DFT results

An inhibitor layer of butanethiol (bound by BuSH → C4H9S* + ½ H2) on W (110), bare (1.48 nm² cell, 0.7 molecules per nm²) was studied in r2SCAN+rVV10, where its vdW surface coverage fraction equals 0.20, its maximum pinhole diameter equals 8.4 angstrom and its average layer height above the surface, taken at the molecules' uppermost atoms equals 5.4 angstrom. Within r2SCAN+rVV10, a full inhibitor layer of (dimethylamino)trimethylsilane (bound by SiMe3(NMe2) → SiC4H12N* + CH3*) on bare W-terminated (0001) surface of WC (0.88 nm² cell, 1.1 molecules per nm²) (remark: another form of the layer is likelier; sensitive to the site; this form may be reached only by further steps) is found to have a vdW surface coverage fraction of 0.60, a maximum pinhole diameter of 4.0 angstrom and an average layer height above the surface, taken at the molecules' uppermost atoms of 4.3 angstrom.